Simulation summary

We ran r²SCAN on a Ga atom (neighbours O at 1.79, 1.85, 1.86 and 1.89 Å; nearest metal Zn at 2.83 Å; 3.77 Å from the defect) at interstitial H (charge +1; as a hydroxyl; nearest metals Ga at 2.4 Å, Zn at 2.4 Å, Zn at 2.5 Å, Zn at 2.8 Å and Ga at 2.9 Å) in a-InGaZnO$_{4}$ (remark: such values missed their lab check; a learned potential made the glass) and found that its C_Q(⁷¹Ga) is -16.6 MHz and its η$_{Q}$ is 0.38.